At the optB88-vdW//rev-vdW-DF2 level, the CHCHCHC adsorbate on Co(0001) (remark: the same calculation in rev-vdW-DF2 missed its lab check) shows a formation energy (against CH4(g) and H2(g)) of 4.29 eV. According to HSE06 on r2SCAN geometries, a Ga atom (bonded to 4 O at 1.82 to 1.87 Å) (the higher in coupling of 2 such) in InGaZnO₄ (amorphous, low density, 5.53 g/cm³) (defect-free, quenched sample 8) (remark: such values missed their lab check; a learned potential made the glass) has a quadrupole coupling C_Q of ⁷¹Ga of 15.5 MHz. At the DD-RSH-CAM level, Na incorporated on the Ge sublattice in zinc-blende Ge₀.₅Si₀.₅ [#216] (remark: not converged with the cell's size; unreliable, as a larger cell changes the relaxation energy greatly) shows a mean phonon energy (hole capture at charge -2) of 25 meV. According to scalar-relativistic r2SCAN, an isolated pair of neutral Sc and Rh atoms (lowest electronic state found) has an energy of the next electron configuration found above the lowest (1.5 Å apart) of 0.95 eV. At the LC-ωPBE-D3(BJ)/SMD//B3LYP-D4 level, Si–Si bond cleavage in the silicon cluster model Si(SiH₃)F₂-SiH₃ by HF with HCl in aqueous solution (3 further explicit waters, etchant at 1 mol/L, its parts already together, associative path) (remark: this method missed its lab check; the change with temperature is unreliable) shows a log10 of the Eyring rate per bond in s⁻¹ (80 °C, 1 mol/L of preassociated etchant) of -6.8. At the RPBE ΔSCF on r2SCAN+rVV10 geometries level, a C atom (bonded to 3 H and Si; one of 4 alike) of intact adsorbed SiMe3(NHSiMe3) on distorted form of the adsorbate-free c-TaN(100) surface (coverage 0.65 per nm²) (remark: not checked against measurements; the thin slab distorts; the surface is metastable, as it has a lower form; the slab is probably too thin, so it may be 0.4 eV off; at best metastable, as a reacted form is lower; the hole is probably overscreened in this small cell) shows a core-level C 1s binding-energy shift (relative to C bonded to 3 H and Si in gaseous SiMe3(NHSiMe3), after adding the adsorbate-free surface's work function) of -0.59 eV. According to binary-encounter-Bethe (BEB) theory on Hartree-Fock orbitals with an ωB97M-V threshold, gaseous HfEt(NMe2)3 (name: tris(dimethylamido)(ethyl)hafnium) (remark: not checked against measurements; Hartree-Fock's electronic state may differ from DFT's) has an electron-impact ionization rate coefficient (Maxwellian electrons, kT = 2 eV) of 1.1e-15 m³/s, an electron-impact ionization rate coefficient (Maxwellian electrons, kT = 3 eV) of 7.3e-15 m³/s, an electron-impact ionization rate coefficient (Maxwellian electrons, kT = 5 eV) of 4.4e-14 m³/s and an electron-impact ionization rate coefficient (Maxwellian electrons, kT = 10 eV) of 2.3e-13 m³/s. According to HSE06 hybrid DFT, interstitial Si in quartz (silicon(IV) oxide) [#154] (net spin 0 μB at charge +2 and 1 μB at charge +1, in a metastable form at charge +2) has a transition level above valence band (+2/+1) of 3.70 eV and a transition level below conduction band (+2/+1) of 4.12 eV.